Calculated properties

hybrid DFT (HSE06) gives a nearest-neighbor N_O–Ti_Hf pair in m-hafnium oxide (charge +2, spin 1/2, on the O site with 3 Hf at a mean 2.08 Å, about C1 symmetry, nucleus: Hf with 6 O at 2.04 to 2.23 Å and 1 N at 2.34 Å, 2.34 Å from the atom with the most spin) (remark: hardly checked against measurements for such a metal; the isotropic part lacks core polarization) a principal ¹⁷⁷Hf hyperfine value (smallest in size) of -10.4 MHz, a principal ¹⁷⁷Hf hyperfine value (middle in size) of -10.8 MHz and a principal ¹⁷⁷Hf hyperfine value (largest in size) of -12.1 MHz.